Calculated properties

We ran PET-OMAD-S (machine-learned potential) on Ag9Cu (P4/m) (-1.5% biaxial strain in the (100) plane) and found that its energy relative to the unstrained cell is 3.231 meV/atom and its mean in-plane stress, positive in tension is -2.112 GPa.